First-principles data

| Crystal | Symmetry | Theory | Maximum local moment m_max [μB] | μ_0M_s [T] | Magnitude of the spin polarization at the Fermi level [%] | Energy of the lowest non-ferromagnetic order relative to the ferromagnetic state [meV per magnetic atom] |
|---|---|---|---|---|---|---|
| KRh2O4 | Pm | r²SCAN | 0.08 | 0.00 | 0.0 | 0.0 |